Within r²SCAN+rVV10, a neutral Sc vacancy defect in FeScBa2O6 (Fm-3m) (40-atom simulation cell, with respect to the elemental phases) (remark: not the ground state) is found to have a formation energy of 12.58 eV.